fluorinated α-Al<sub>2</sub>O<sub>3</sub>(0001) with 15.3 F/nm², reaction Al* + F* + C2H6(g) → Al(C2H5)* + HF(g) at a top Al atom (originally bonded to 3 O and 3 F), surface area of 1.37 nm² per cell
functional: HSE06-D3(BJ)//r2SCAN+rVV10
remark: not checked against measurements
energy of reaction for ligand uptake: 3.04 eV

clean w-ZnO(10-10), reaction Zn(Me2amd)* + H(Me2amd)(g) → Zn(Me2amd)2* + H* (on O) (Me2amd = N,N'-dimethylacetamidinate) at a top Zn atom (originally bonded to 3 O), surface area of 1.34 nm² per cell
functional: rev-vdW-DF2//r2SCAN+rVV10
remark: not checked against measurements; a state may be metastable; crowded by its periodic images
energy of reaction for ligand uptake: -1.45 eV

(01-12)-oriented InF<sub>3</sub> surface, reaction In(CH3)2* + F* + CH4(g) → In(CH3)3* + HF(g) at a top In atom (originally bonded to 6 F), surface area of 1.17 nm² per cell
functional: rev-vdW-DF2//r2SCAN+rVV10
remark: not checked against measurements; a state may be metastable
energy of reaction for ligand uptake: 1.97 eV

fluorinated (111) surface of cubic bixbyite In<sub>2</sub>O<sub>3</sub>, 3.4 F atoms/nm², reaction In* + F* + Hacac(g) → In(acac)* + HF(g) at a top In atom (originally bonded to 3 O and 3 F), surface area of 1.78 nm² per cell
functional: ωB97M-V//r2SCAN+rVV10
remark: not checked against measurements; a state may be metastable
energy of reaction for ligand uptake: -0.42 eV

MgCl2(10-14), reaction Mg* + Cl* + Hacac(g) → Mg(acac)* + HCl(g) at a top Mg atom (originally bonded to 5 Cl), 1.56 nm² cell
functional: RPBE//r2SCAN+rVV10
remark: not checked against measurements
energy of reaction for ligand uptake: 0.37 eV

uncovered monoclinic HfO<sub>2</sub> (-111), reaction Hf(SCH3)2* + CH3SH(g) → Hf(SCH3)3* + H* (on O) at a top Hf atom (originally bonded to 6 O), surface area of 1.31 nm² per cell
functional: ωB97M-V//r2SCAN+rVV10
remark: not checked against measurements; a state may be metastable
energy of reaction for ligand uptake: 0.40 eV

δ-ZnCl<sub>2</sub>(100) surface, reaction Zn* + Cl* + C2H6(g) → Zn(C2H5)* + HCl(g) at a top Zn atom (originally bonded to 4 Cl), surface area of 1.82 nm² per cell
functional: rev-vdW-DF2//r2SCAN+rVV10
remark: not checked against measurements
energy of reaction for ligand uptake: 2.10 eV

fivefold-coordinated site on the α-AlF<sub>3</sub> (01-12) surface, reaction Al(py)* + pyridine(g) → Al(py)2* (py = pyridine) at a top Al atom (originally bonded to 5 F), surface area of 1.92 nm² per cell
functional: rev-vdW-DF2//r2SCAN+rVV10
remark: not checked against measurements; a state may be metastable
energy of reaction for ligand uptake: 0.68 eV